r2SCAN predicts that rhenium at the silicon position (ReSi) (site 2 of 2) in palladium silicide [P-62m, #189] (Re doping level: 11.1%) has a mean density of states in a window of roughly ±0.4 eV centred on EF of 0.311 states/eV per atom.

vdW-DF2 predicts that a neutral lithium interstitial defect (Li_i) in SnV2O6 [P-31m, #162] (27-atom simulation cell) has a mean density of states in a window of roughly ±0.4 eV centred on EF of 0.509 states/eV per atom, a spin polarisation near the Fermi level of 78.82 %, a net spin magnetic moment per cell of 6.84 μ_B and a maximum local spin moment of 1.042 μ_B.